Q: What does MS0 give for MgSeO4 (space group I-4)?
A: The formation energy is -1.53 eV/atom.
As measured, MgSeO4 (phase not stated) has a formation enthalpy of -968.51 kJ/mol (298 K).

Q: What does r2SCAN meta-GGA give for NaLi2O9 (space group Imm2)?
A: The formation energy is -0.60 eV/atom.

Task: estimate the RPA@r²SCAN result for ScTaO4 (space group P21/c).
Answer: formation energy -3.41 eV/atom

Task: estimate the OFR2 result for BaPt5 (space group P6/mmm).
Answer: formation energy -0.53 eV/atom

Q: What does r2SCAN meta-GGA give for MgCd2SSe2 (space group P3m1)?
A: The formation energy is -0.96 eV/atom.

Q: What does DFT (PBEsol) give for In2GaAlN4 (space group R3m)?
A: The formation energy is -0.41 eV/atom.

Task: estimate the rSCAN result for InGa3Al2P6 (space group P3m1).
Answer: formation energy -0.55 eV/atom

Task: estimate the HSE06 hybrid DFT result for TiCrSi3C5 (space group P3m1).
Answer: formation energy -0.01 eV/atom

Q: What does r²SCAN+SOC give for SnGe8C3 (space group Pmm2) (remark: doubtful: it includes the strain energy of another functional's geometry)?
A: The formation energy is 0.75 eV/atom.

Task: estimate the r²SCAN+D3(BJ)-ATM result for Ga2ZnGeO6 (space group R3).
Answer: formation energy -1.93 eV/atom

Task: estimate the MS-PBEl result for NiCoO2 (space group R-3m).
Answer: formation energy -0.95 eV/atom

Task: estimate the r2SCAN meta-GGA result for TeO3 (space group R-3c) (remark: doubtful: two programs disagree under PBEsol).
Answer: formation energy -1.01 eV/atom
Experimentally, TeO3 (R-3c) has a formation enthalpy of -348 kJ/mol (298 K).

Q: What does HSE06 hybrid DFT give for CdCrF6 (space group R-3)?
A: The formation energy is -2.52 eV/atom.

Q: What does DFT (PBEsol) give for HgZnS2 (space group P3m1)?
A: The formation energy is -0.48 eV/atom.

Task: estimate the r2SCAN meta-GGA result for Zr3ScFe2Pd2 (space group I4mm).
Answer: formation energy -0.41 eV/atom

Task: estimate the DFT-LDA result for SrIrSi (space group P4/nmm) (remark: doubtful: it relaxed to a cell whose proportions differ from the given one's by over 8%).
Answer: formation energy -0.78 eV/atom